| compound | space group | measured | theory | remark | result |
|---|---|---|---|---|---|
| hexagonal Al$_{2}$Ni$_{4}$TiSc | P$\bar{6}$m2 | - | PBEsol | without LO-TO splitting | top zone-centre optical mode 373 1/cm |
| orthorhombic Mn$_{6}$CrTa$_{5}$ | Immm | - | MACE-MPA-0 (machine-learned potential) | - | lowest ω$_{opt}$(Γ) (< 0 if imaginary) 97.42 1/cm |
| rhombohedral V$_{2}$Se$_{3}$SH$_{2}$ | R3m | - | RPA@r²SCAN | - | enthalpy of formation -0.58 eV per atom |
| trigonal SiO$_{2}$ | P$\bar{3}$m1 | SiO2 (quartz, P3121): refractive index = 1.553 (at 589.3 nm, 293 K); SiO2 (α-quartz, P3121): exciton binding energy = 0.6 eV (single crystal, approximate, absorption edge minus first exciton peak) | HSE06+BSE | - | ground-state direct-exciton binding energy 0.803 eV; energy of the lowest optically active exciton 7.838 eV; lowest photon energy hν with α ≥ 10 μm⁻¹ 7.717 eV; optical reflectivity at a wavelength of 589 nm 7.206 %; refractive index at 589 nm 1.734; refractive index at 193 nm 1.929 |